[PBEsol] RhPt3 (space group R-3m): formation energy = 0.0 eV per atom
[r2SCAN] Pd3PtCu4 (space group Im-3m): formation energy = -0.1 eV per atom
[r2SCAN+rVV10] Ta4MoVC6 (space group C2/m) (remark: doubtful: it includes the strain energy of another functional's geometry): formation energy = -0.6 eV per atom
[LDA] Ti2TaGe (space group P4/mmm) (remark: doubtful: it includes the strain energy of another functional's geometry): formation energy = -0.4 eV per atom
[PBEsol] HgZn2Se2Te (space group P3m1): formation energy = -0.4 eV per atom
[AM05] ordered LaInZnTe0.5Se2.5 (space group Pm) (remark: doubtful: it includes the strain energy of another functional's geometry): formation energy = -1.0 eV per atom
[HSE06] Pd2AsSe (space group P2_1/c) (remark: doubtful: it includes the strain energy of another functional's geometry): formation energy = -0.4 eV per atom
[SevenNet-0 (machine-learned potential)] cubic Sc2O3 (space group Ia-3): formation energy = -3.6 eV per atom [lab value: formation enthalpy -455.4 kcal/mol (298 K)]
[r2SCAN+rVV10] Mg4Rh3Cu (space group I4/mmm) (remark: doubtful: it includes the strain energy of another functional's geometry): formation energy = -0.4 eV per atom
[MACE-MPA-0 (machine-learned potential)] CaCuAl (space group I4/mmm): formation energy = -0.3 eV per atom
[PBEsol] Nb2Mo8CuPtAl4 (space group Cm): formation energy = -0.2 eV per atom
[HSE06] CrPd3Au (space group C2/c) (remark: not the ground state; doubtful: it includes the strain energy of another functional's geometry): formation energy = -0.2 eV per atom
[HSE06] BaPtGa (space group P2_13) (remark: doubtful: it includes the strain energy of another functional's geometry): formation energy = -0.9 eV per atom
[rev-vdW-DF2] NbW4S5Se5 (space group Cm) (remark: doubtful: it includes the strain energy of another functional's geometry): formation energy = -0.8 eV per atom
[r2SCAN] ordered TaVSi2As1.5P0.5 (space group I4mm): formation energy = -0.5 eV per atom
[r2SCAN+D3(BJ)] In6TeS3Se2 (space group Cm): formation energy = -0.7 eV per atom
[LDA] ordered Zr5Zn0.5Cd0.5Pb3 (space group P-31m) (remark: doubtful: it includes the strain energy of another functional's geometry): formation energy = -0.4 eV per atom
[GAM] Pb4CdTeSSe3 (space group Pm) (remark: doubtful: it includes the strain energy of another functional's geometry): formation energy = -0.3 eV per atom
[vdW-DF2] Sc8Ni6InSn (space group P2/m) (remark: doubtful: it includes the strain energy of another functional's geometry): formation energy = -0.4 eV per atom
[r2SCAN] Ti2TaRh3 (space group P4/mmm): formation energy = -0.7 eV per atom
[vdW-DF2] Ti3Ru2 (space group P4/mmm) (remark: doubtful: it includes the strain energy of another functional's geometry): formation energy = -0.6 eV per atom
[HSE06] AuCu2Sn3 (space group P-3m1) (remark: doubtful: it includes the strain energy of another functional's geometry): formation energy = -0.1 eV per atom
[PET-MAD-S 1.6+D3(BJ) (machine-learned potential)] LuScCF2 (space group C2/m): formation energy = -2.7 eV per atom
[PET-OMat-S+D3(BJ) (machine-learned potential)] Bi2Sb4Se9 (space group P-1): formation energy = -0.3 eV per atom